Calculated properties

Within DFT (LDA), RuCu2O5 [I4mm] is found to have a mean density of states in a window of roughly ±0.2 eV centred on E$_F$ of 0.234 states/eV per atom.
Within OFR2, rhombohedral LaTi$_2$FeO$_6$ [R3] is found to have a mean density of states in a window of roughly ±0.2 eV centred on E$_F$ of 0.530 states/eV per atom, a DOS spin polarization near E$_F$ of -92.39 % and a largest local magnetic moment (spin contribution) of 3.365 μ_B.